According to DD-PBE0 on HSE06 geometries, a nearest-neighbor Ta_Zr–Ca_Zr pair in monoclinic zirconia (charge 0, spin 1/2, about C1 symmetry, nucleus: Zr with 7 O at 2.07 to 2.22 Å, 2.22 Å from the atom with the most spin) (remark: this charge is never the stable one; the isotropic part lacks core polarization) has a b(⁹¹Zr) (axial hf coupling, A∥ = a + 2b) of 0.43 MHz.